AuCu3-type ScIn3 (Pm-3m) / GGA-PBEsol (remark: doubtful) / DOS near EF (about ±0.2 eV): 0.521 states/eV per atom / average band velocity magnitude at EF: 5.760 10⁵ m/s